Q: What does HSE06 on r2SCAN geometries give for titanium on an indium site at a coherent twin boundary (CTB) on (111) in InAs (indium(III) arsenide) (F-43m, no. 216) (rotational twin, defect charge q = +1) (remark: not checked against measurements)?
A: The dopant segregation energy at the site closest to the fault plane, taken from the side of the polar fault with the lower dopant energy, negative values meaning segregation is favored is -0.039 eV.

Task: estimate the r2SCAN result for selenium on a ruthenium site at a coherent twin boundary (CTB) on (10-12) in Ru (ruthenium metal) (P63/mmc, no. 194) (remark: not checked against measurements; the reference site may not be converged).
Answer: segregation energy at the smaller site in the fault plane (negative = bound) -1.142 eV

Q: What does PBEsol on r2SCAN geometries give for Be_Ga at the (111) intrinsic stacking fault in GaSb (gallium antimonide) (F-43m, no. 216) (q = -1) (remark: not checked against measurements)?
A: The dopant segregation energy at the site closest to the fault plane, taken from the side of the polar fault with the lower dopant energy, negative values meaning segregation is favored is 0.047 eV and the dopant segregation energy at the most favorable site near the fault, taken from the side of the polar fault with the lower dopant energy, negative values meaning segregation is favored is 0.013 eV.

Task: estimate the r2SCAN result for zirconium on an aluminum site at an antiphase domain boundary lying on (110) in RhAl (rhodium aluminide) (Pm-3m, no. 221) (shift vector 1/2[1-11], laterally offset from the ideal fault structure) (remark: not checked against measurements).
Answer: ΔE_seg (site adjacent to the fault plane, nearest position, negative = segregation favored) -0.691 eV

Q: What does RPBE on r2SCAN geometries give for Pd on Mo's site at the coherent twin boundary on (112) in Mo (Im-3m) (remark: not checked against measurements)?
A: The ΔE_seg (site adjacent to the fault plane, nearest position, negative = segregation favored) is -0.423 eV and the segregation energy at the lowest-energy site near the fault (negative = bound) is -0.502 eV.

Q: What does r2SCAN (VASP) give for one N atom replacing one Si atom at the (3,1)-type single Shockley SF on (0001) in SiC (silicon carbide) (P63mc, no. 186) (4H, Zhdanov sequence towards the Si face, q = +1) (remark: not checked against measurements; uncertain by about 0.005 eV from the potential step across the fault)?
A: The energy change on moving the guest from a bulk cubic site on its lower-energy side of the polar fault to the site nearest the fault plane (negative if bound) is 0.065 eV and the energy change on moving the guest from a bulk cubic site on its lower-energy side of the polar fault to the lowest-energy site near the fault (negative if bound) is -0.012 eV.

Q: What does PBEsol on r2SCAN geometries give for substitutional Cd on the Al site at the (11-20) prismatic stacking fault in AlN (aluminum nitride) (P63mc, no. 186) (1/2[1-101] shift, net charge -1 in units of the elementary charge) (remark: not checked against measurements)?
A: The ΔE_seg (site adjacent to the fault plane, nearest position, negative = segregation favored) is -0.445 eV.

Q: What does RPBE on rescaled rev-vdW-DF2 geometries give for Ag in place of one Si atom in the top plane of the Co/Si-terminated CoSi(100) surface (remark: the same calculation in rev-vdW-DF2 missed its lab check on pure metals)?
A: The E_seg (vs. equivalent site 4.4 Å deep, negative when this site is preferred) is -1.39 eV.

Task: estimate the r2SCAN result for Li_W at the unstable stacking fault along the 1/2[11-1] slip path on (112) in W (tungsten) (Im-3m, no. 229) (remark: not checked against measurements).
Answer: ΔE_seg (site adjacent to the fault plane, nearest position, negative = segregation favored) -0.697 eV

Q: What does PBEsol on rescaled r2SCAN geometries (VASP) give for arsenic on a germanium site at a coherent twin boundary (CTB) on (111) in Ge (germanium) (Fd-3m, no. 227) (q = +1) (remark: not checked against measurements)?
A: The ΔE_seg (site adjacent to the fault plane, nearest position, negative = segregation favored) is -0.035 eV.

Q: What does RPBE on r2SCAN geometries give for the Ti monovacancy at the (001) SF in TiSi2 (titanium disilicide) (Fddd, no. 70) (1/4[110] shift, indexed in the cell with c > a > b) (remark: not checked against measurements)?
A: The ΔE_seg (site adjacent to the fault plane, nearest position, negative = segregation favored) is 0.033 eV and the segregation energy at the lowest-energy site near the fault (negative = bound) is -0.050 eV.

Q: What does r2SCAN give for Ge on P's site at the antiphase boundary on (110) in InP (F-43m) (after sliding sideways from the ideal structure, charge -1) (remark: not checked against measurements; the reference site may not be converged)?
A: The ΔE_seg (site adjacent to the fault plane, nearest position, negative = segregation favored) is -0.419 eV.

Task: estimate the PBEsol on r2SCAN geometries result for copper on a nickel site at an antiphase domain boundary lying on (112) in NiAl (nickel monoaluminide) (Pm-3m, no. 221) (rigid-body shift (1/2)[11-1]) (remark: not checked against measurements).
Answer: ΔE_seg (site adjacent to the fault plane, nearest position, negative = segregation favored) -0.274 eV

Task: estimate the RPBE on r2SCAN geometries result for Ru vacancy at an APB lying on the (110) plane in RuAl (ruthenium aluminide) (Pm-3m, no. 221) (shift vector 1/2[1-11], laterally offset from the ideal fault structure) (remark: not checked against measurements).
Answer: ΔE_seg (site adjacent to the fault plane, nearest position, negative = segregation favored) 0.449 eV and segregation energy at the lowest-energy site near the fault (negative = bound) -0.021 eV

Q: What does r2SCAN (VASP) give for silicon on a gallium site at an antiphase domain boundary lying on (110) in GaAs (gallium(III) arsenide) (F-43m, no. 216) (with an in-plane translation away from the ideal structure, q = +1) (remark: not checked against measurements; the reference site may not be converged)?
A: The ΔE_seg (site adjacent to the fault plane, nearest position, negative = segregation favored) is -0.206 eV.

Q: What does PBEsol on r2SCAN geometries give for Mn on B's site at the intrinsic stacking fault on (111) in BN (F-43m) (charge -1) (remark: not checked against measurements)?
A: The dopant segregation energy at the site closest to the fault plane, taken from the side of the polar fault with the lower dopant energy, negative values meaning segregation is favored is -0.196 eV.